Formula & Case & Method & Remark & Result \\
\hline
reaction Mo(acac)* + O* → Mo(CH3C(O)CHC(CH2)O)* + OH* on Mo(321) & acac: acetylacetonate & rev-vdW-DF2 & this method puts whole depositions too far uphill & ΔE of reaction with adsorbates at infinite separation 0.08 eV \\
elementary step *BN → *B + *N on the Al/Ir-terminated (110) surface of IrAl & - & optB88-vdW//rev-vdW-DF2 & not checked against measurements & ΔE of reaction with adsorbates at infinite separation 0.69 eV \\
amorphous SiO2 with 4.1 OH per nm² & reaction O-H* + HfCl4 → O-HfCl3* + HCl at a full inhibitor layer of butyltrihydroxysilane (bound by Si(nBu)(OH)3 + H* → SiC4H11O2* + H2O; 2.8 per nm²), less one molecule per cell,, 1.45 nm² cell & HSE06-D3(BJ)//r2SCAN+rVV10 & not checked against measurements; one patch of a glass that a learned potential made; the slab has a lower form & adsorbed-product state energy with respect to the isolated reactants -1.59 eV; energy of the separated products relative to the separated reactants -1.18 eV \\
the reaction CH2N* → CH2* + N* on Si-terminated IrSi(011) (axes b < a < c) & - & r2SCAN+rVV10//rev-vdW-DF2 & not checked against measurements & ΔE of reaction with adsorbates at infinite separation 0.67 eV \\
step in which adsorbed CH$_3$CH$_2$OH and adsorbed O react to give adsorbed CH$_3$CH$_2$O and adsorbed OH on Ru(0001) & - & optB88-vdW//rev-vdW-DF2 & not checked against measurements & ΔE of reaction with adsorbates at infinite separation -0.01 eV \\
amorphous MgSiO3 & reaction Si-O + HF → Si-F + H-O of one molecule with one Si-O bond, at one 1.64 Å bond picked for a low transition state, with the attacked Si bonded to 4 O, and the leaving O to 1 Si and 2 Mg at angles of 125° and 141° to the bond & rev-vdW-DF2 on r2SCAN+rVV10 geometries & the same calculation in r2SCAN+rVV10 missed its lab check on reaction energies; a learned potential made the glass; other bonds change too; the search is unsure in glasses with a metal; the molecule splits at another bond first & net reaction energy E$_{rxn}$ (reference: molecule in vacuum and empty glass matrix, negative values favorable) -0.74 eV \\
the reaction AlH(Me-amd)* → Al(Me-amd)* + H* on Rh(111) & Me-amd: N,N'-dimethylacetamidinate & RPBE//rev-vdW-DF2 & this method puts whole depositions too far uphill & ΔE of reaction with adsorbates at infinite separation -0.01 eV \\
step in which adsorbed CH$_2$CCH and adsorbed O react to give adsorbed CH$_2$CC and adsorbed OH on Ir(211) & - & rev-vdW-DF2 & not checked against measurements & ΔE of reaction with adsorbates at infinite separation -0.12 eV \\